When BH3 on amorphous SiO2 with 4.1 OH/nm² (non-dissociative adsorption, θ = 0.69 nm⁻²) is calculated with r²SCAN+rVV10 (remark: one small patch, and a learned potential made the glass; the surface is metastable, as it has a lower form; at best metastable, as a reacted form is lower in r2SCAN+rVV10), the shortest B_ads–O_surf bond distance is 1.65 angstrom and the largest change in boron-hydrogen bond length on adsorption is 0.036 angstrom.
When BCl2 on hydroxylated α-Al2O3(0001) with 15.3 bridging OH per nm² (non-dissociative adsorption, θ = 0.73 nm⁻²) is calculated with r²SCAN+rVV10, the shortest B_ads–O_surf bond distance is 1.48 angstrom, the d_min(H···Cl) for O-H···Cl hydrogen bonds donated by the surface is 2.14 angstrom and the largest change in boron-chlorine bond length on adsorption is 0.143 angstrom.
We ran rev-vdW-DF2 on BCl3 over Ir(111) partly covered by a (2×2) O adlayer of one-quarter monolayer in fcc threefold hollows (non-dissociative adsorption, θ = 0.98 nm⁻²) (remark: partly dissociated, with a bond stretched by over 18%; a bond of the surface opens) and found that its shortest B_ads–O_surf bond distance is 1.34 angstrom.